{"compound": "amorphous GeSe (atomic ratio Ge:Se = 12:88)", "method": "r2SCAN+rVV10", "remark": "a learned potential made the glass", "harmonic vibrational heat capacity per unit mass at 100 K [kJ/(kg K)]": 0.224, "harmonic vibrational heat capacity per unit mass at 150 K [kJ/(kg K)]": 0.265, "harmonic vibrational heat capacity per unit mass at 200 K [kJ/(kg K)]": 0.285, "harmonic vibrational heat capacity per unit mass at 250 K [kJ/(kg K)]": 0.296, "harmonic vibrational heat capacity per unit mass at 300 K [kJ/(kg K)]": 0.303, "harmonic vibrational heat capacity per unit mass at 400 K [kJ/(kg K)]": 0.310}
{"compound": "amorphous Ga67In18Zn9Al6 oxide", "method": "r2SCAN+rVV10", "remark": "a learned potential made the glass", "harmonic vibrational heat capacity per unit mass at 500 K [kJ/(kg K)]": 0.554, "harmonic vibrational heat capacity per unit mass at 600 K [kJ/(kg K)]": 0.573}
{"compound": "amorphous SiCN:H (47 at.% Si, 6 at.% C, 18 at.% N and 29 at.% H, density 2.487 g/cm³)", "method": "r2SCAN+rVV10", "remark": "a learned potential made the glass", "harmonic vibrational heat capacity per unit mass at 100 K [kJ/(kg K)]": 0.259, "harmonic vibrational heat capacity per unit mass at 150 K [kJ/(kg K)]": 0.431, "harmonic vibrational heat capacity per unit mass at 200 K [kJ/(kg K)]": 0.581, "harmonic vibrational heat capacity per unit mass at 250 K [kJ/(kg K)]": 0.708, "harmonic vibrational heat capacity per unit mass at 300 K [kJ/(kg K)]": 0.812, "harmonic vibrational heat capacity per unit mass at 400 K [kJ/(kg K)]": 0.968}
{"compound": "amorphous Ta–Ge–Te–O (21.2 at.% Ta, 1.5 at.% Ge, 7.2 at.% Te and 70.2 at.% O)", "method": "r2SCAN+rVV10", "remark": "a learned potential made the glass", "harmonic vibrational heat capacity per unit mass at 100 K [kJ/(kg K)]": 0.138, "harmonic vibrational heat capacity per unit mass at 150 K [kJ/(kg K)]": 0.199, "harmonic vibrational heat capacity per unit mass at 200 K [kJ/(kg K)]": 0.247, "harmonic vibrational heat capacity per unit mass at 250 K [kJ/(kg K)]": 0.284, "harmonic vibrational heat capacity per unit mass at 300 K [kJ/(kg K)]": 0.311, "harmonic vibrational heat capacity per unit mass at 400 K [kJ/(kg K)]": 0.347}
{"compound": "amorphous Ge5Se63Te32", "method": "r2SCAN+rVV10", "remark": "a learned potential made the glass", "harmonic vibrational heat capacity per unit mass at 500 K [kJ/(kg K)]": 0.261, "harmonic vibrational heat capacity per unit mass at 600 K [kJ/(kg K)]": 0.262}
{"compound": "amorphous SiC:H (11 at.% Si, 76 at.% C and 13 at.% H, density 2.675 g/cm³)", "method": "r2SCAN+rVV10", "remark": "a learned potential made the glass", "harmonic vibrational heat capacity per unit mass at 100 K [kJ/(kg K)]": 0.132, "harmonic vibrational heat capacity per unit mass at 150 K [kJ/(kg K)]": 0.280, "harmonic vibrational heat capacity per unit mass at 200 K [kJ/(kg K)]": 0.442, "harmonic vibrational heat capacity per unit mass at 250 K [kJ/(kg K)]": 0.603, "harmonic vibrational heat capacity per unit mass at 300 K [kJ/(kg K)]": 0.755, "harmonic vibrational heat capacity per unit mass at 400 K [kJ/(kg K)]": 1.02}
{"compound": "amorphous Ta–Hf–Sr–Zr–O (13.7 at.% Ta, 9.8 at.% Hf, 4.9 at.% Sr, 4.2 at.% Zr and 67.3 at.% O)", "method": "r2SCAN+rVV10", "remark": "a learned potential made the glass", "harmonic vibrational heat capacity per unit mass at 500 K [kJ/(kg K)]": 0.362, "harmonic vibrational heat capacity per unit mass at 600 K [kJ/(kg K)]": 0.374}
{"compound": "amorphous Si–Al–Hf–O–N (15.7 at.% Si, 12.2 at.% Al, 11.4 at.% Hf, 37 at.% O and 23.7 at.% N)", "method": "r2SCAN+rVV10", "remark": "a learned potential made the glass", "harmonic vibrational heat capacity per unit mass at 100 K [kJ/(kg K)]": 0.144, "harmonic vibrational heat capacity per unit mass at 150 K [kJ/(kg K)]": 0.234, "harmonic vibrational heat capacity per unit mass at 200 K [kJ/(kg K)]": 0.312, "harmonic vibrational heat capacity per unit mass at 250 K [kJ/(kg K)]": 0.377, "harmonic vibrational heat capacity per unit mass at 300 K [kJ/(kg K)]": 0.429, "harmonic vibrational heat capacity per unit mass at 400 K [kJ/(kg K)]": 0.504}
{"compound": "amorphous Zn–Zr–Ga–Sn–O (20.2 at.% Zn, 11.5 at.% Zr, 6.6 at.% Ga, 2.9 at.% Sn and 58.8 at.% O)", "method": "r2SCAN+rVV10", "remark": "a learned potential made the glass", "harmonic vibrational heat capacity per unit mass at 500 K [kJ/(kg K)]": 0.548, "harmonic vibrational heat capacity per unit mass at 600 K [kJ/(kg K)]": 0.565}
{"compound": "amorphous AgGeSbTe (atomic ratio Ag:Ge:Sb:Te = 25:9:14:52)", "method": "r2SCAN+rVV10", "remark": "a learned potential made the glass", "harmonic vibrational heat capacity per unit mass at 500 K [kJ/(kg K)]": 0.212, "harmonic vibrational heat capacity per unit mass at 600 K [kJ/(kg K)]": 0.212}
{"compound": "amorphous Al52B35P13 oxide", "method": "r2SCAN+rVV10", "remark": "a learned potential made the glass", "harmonic vibrational heat capacity per unit mass at 500 K [kJ/(kg K)]": 1.06, "harmonic vibrational heat capacity per unit mass at 600 K [kJ/(kg K)]": 1.13}
{"compound": "CaTiLa glass (atomic ratio Ca:Ti:La = 68:20:12)", "method": "DFT (r2SCAN)", "remark": "a learned potential made the glass; the alloy has partly unmixed; some cells are partly ordered", "harmonic vibrational heat capacity per unit mass at 500 K [kJ/(kg K)]": 0.460, "harmonic vibrational heat capacity per unit mass at 600 K [kJ/(kg K)]": 0.461}
{"compound": "amorphous BN:H (46 at.% B, 27 at.% N and 27 at.% H, density 2.744 g/cm³)", "method": "r2SCAN+rVV10", "remark": "a learned potential made the glass; the glass is under strong stress", "harmonic vibrational heat capacity per unit mass at 500 K [kJ/(kg K)]": 1.55, "harmonic vibrational heat capacity per unit mass at 600 K [kJ/(kg K)]": 1.77}
{"compound": "amorphous Si–Al–Zr–O–N (22.5 at.% Si, 11.7 at.% Al, 4.7 at.% Zr, 39.8 at.% O and 21.4 at.% N)", "method": "r2SCAN+rVV10", "remark": "a learned potential made the glass", "harmonic vibrational heat capacity per unit mass at 100 K [kJ/(kg K)]": 0.200, "harmonic vibrational heat capacity per unit mass at 150 K [kJ/(kg K)]": 0.343, "harmonic vibrational heat capacity per unit mass at 200 K [kJ/(kg K)]": 0.468, "harmonic vibrational heat capacity per unit mass at 250 K [kJ/(kg K)]": 0.573, "harmonic vibrational heat capacity per unit mass at 300 K [kJ/(kg K)]": 0.659, "harmonic vibrational heat capacity per unit mass at 400 K [kJ/(kg K)]": 0.786}
{"compound": "amorphous Hf–Y–O–N (29.7 at.% Hf, 8.4 at.% Y, 41.5 at.% O and 20.4 at.% N)", "method": "r2SCAN+rVV10", "remark": "a learned potential made the glass", "harmonic vibrational heat capacity per unit mass at 500 K [kJ/(kg K)]": 0.320, "harmonic vibrational heat capacity per unit mass at 600 K [kJ/(kg K)]": 0.330}
{"compound": "amorphous B₄C (density 1.972 g/cm³)", "method": "r2SCAN+rVV10", "remark": "a learned potential made the glass", "harmonic vibrational heat capacity per unit mass at 100 K [kJ/(kg K)]": 0.190, "harmonic vibrational heat capacity per unit mass at 150 K [kJ/(kg K)]": 0.425, "harmonic vibrational heat capacity per unit mass at 200 K [kJ/(kg K)]": 0.683, "harmonic vibrational heat capacity per unit mass at 250 K [kJ/(kg K)]": 0.924, "harmonic vibrational heat capacity per unit mass at 300 K [kJ/(kg K)]": 1.13, "harmonic vibrational heat capacity per unit mass at 400 K [kJ/(kg K)]": 1.45}